{"compound": "Q³ α-cristobalite SiO₂(101) surface (4.9 SiOH nm⁻²)", "system": "band of the O-H stretch of weakly hydrogen-bonded OH bonded to Si (the higher in wavenumber of 2 such; 2 modes per cell) at the reacting site before the step O-H* + SiH2I2 → O-SiH2I* + HI, slab model with a cell area of 1.6 nm²", "method": "rev-vdW-DF2", "mean bond distance of the stretching bonds [Å]": 0.976}
{"compound": "β-Si₃N₄(0001) functionalized with NH₂ at 6.0/nm² and NH at 6.0/nm²", "system": "band of the N-C stretch of CH2 bonded to C and N (mixed with the rock of CH3 bonded to C; C-C stretch of CH3 bonded to C; one mode per cell) at the reacting site after the step N-Hf(NH2)(NEtMe)2* + NH3 → N-Hf(NH2)2(NEtMe)* + HNEtMe (earlier: Hf(NEtMe)4 binds at N-H and loses NEtMe as HNEtMe, then NH3 replaces the grafted group's NEtMe with NH2, releasing HNEtMe), slab model with a cell area of 1.5 nm²", "method": "r²SCAN+rVV10", "remark": "the product may have lower forms", "mean bond distance of the stretching bonds [Å]": 1.452, "bond-projected interatomic force constant in Cartesian coordinates [eV/Å²]": 18.8, "fraction of the band's vibrational character from the assigned motion [%]": 20}
{"compound": "Si(110) with an adlayer of H", "system": "band of the Ge-H stretch of GeH bonded to three Si (2 modes per cell) at the reacting site before the step H* + H* → H2(g) (at two top atoms that face each other across a trough (Ge-H and Ge-H)), slab model with a cell area of 1.3 nm²", "method": "r²SCAN+rVV10", "mean bond distance of the stretching bonds [Å]": 1.541, "bond-projected interatomic force constant in Cartesian coordinates [eV/Å²]": 14.8}
{"compound": "Ru(0001) (clean)", "system": "band of the Si-F stretch of F bonded to Ru and Si (mixed with the Si-F stretch of F bonded to Si; one mode per cell) at the reacting site before the step F* + SiF3* → SiF4 (earlier: SiF4 dissociates at its bond to F), slab model with a cell area of 1.0 nm²", "method": "DFT (PBEsol)", "mean bond distance of the stretching bonds [Å]": 1.664}